First-principles data

r2SCAN gives a neutral Cd vacancy (V_Cd) in CdO (cadmium monoxide) (I4/m) (supercell size: 24 atoms, chemical potential limit: Cd-rich) a ΔEf of 5.1 eV.